At the r2SCAN+D3(BJ) level, Mg4Cd4S4Te3Se (space group I4/mmm, no. 139) shows a density of states within about 0.4 eV of the Fermi level of 0.102 states/eV per atom.